Calculated properties

When Ag2Ca3Ge4 (C2/m, #12) is calculated with r2SCAN, the mean imaginary part of the interband dielectric function from 800 to 2500 nm is 19. When In2Ca (P6_3/mmc, #194) is calculated with r2SCAN, the mean imaginary part of the interband dielectric function from 800 to 2500 nm is 13. When AlAu2BaGe (P4/nmm, #129) is calculated with r2SCAN, the mean imaginary part of the interband dielectric function from 800 to 2500 nm is 25. When SnRh2LaAs (P4/nmm, #129) is calculated with r2SCAN, the mean imaginary part of the interband dielectric function from 800 to 2500 nm is 30. We ran r2SCAN on Al3Nb12Ti (Pmmm, #47) and found that its mean imaginary part of the interband dielectric function from 800 to 2500 nm is 60. When In3Pt2Sr (Cmcm, #63) is calculated with r2SCAN, the mean imaginary part of the interband dielectric function from 800 to 2500 nm is 28. When MnTiC (P-62m, #189) is calculated with r2SCAN, the mean imaginary part of the interband dielectric function from 800 to 2500 nm is 23. We ran r2SCAN on Mg4RhIrSi2 (P-6m2) and found that its mean imaginary part of the interband dielectric function from 800 to 2500 nm is 12. When AgSrGe2 (Pnma, #62) is calculated with r2SCAN, the mean imaginary part of the interband dielectric function from 800 to 2500 nm is 16. We ran r2SCAN on AlTa2C (R3m, #160) and found that its mean imaginary part of the interband dielectric function from 800 to 2500 nm is 18. When La2Pd3ZnSi4 (P-4m2) is calculated with r2SCAN, the mean imaginary part of the interband dielectric function from 800 to 2500 nm is 25. We ran r2SCAN on omega-hafnium and found that its mean imaginary part of the interband dielectric function from 800 to 2500 nm is 38. We ran r2SCAN on In2Ag10Sr (Fmmm, #69) and found that its mean imaginary part of the interband dielectric function from 800 to 2500 nm is 56. When SnZn4Ba2Ge3 (P-4m2, #115) is calculated with r2SCAN, the mean imaginary part of the interband dielectric function from 800 to 2500 nm is 18. We ran r2SCAN on Al9Co2Sr (P6/mmm, #191) and found that its mean imaginary part of the interband dielectric function from 800 to 2500 nm is 16. When HfTe (P4/nmm, #129) is calculated with r2SCAN+rVV10, the mean imaginary part of the interband dielectric function from 800 to 2500 nm is 18.